Simulation summary

formula & system & method & remark & nuclear quadrupole coupling constant C_Q of ⁷¹Ga [MHz] & asymmetry parameter of the nuclear quadrupole interaction \\
\hline
amorphous In-Ga-Zn oxide (In:Ga:Zn = 1:1:2) & Ga atom (bonded to 4 O; 3.98 Å from the defect) at an O vacancy holding one H (charge +1; as H on metal; the missing O was bonded to 1 In and 2 Zn; nearest metals Zn at 1.9 Å, Zn at 1.9 Å, In at 2.8 Å, Ga at 3.2 Å and Ga at 3.4 Å) & r²SCAN & such values missed their lab check; a learned potential made the glass & 11.9 & 0.75 \\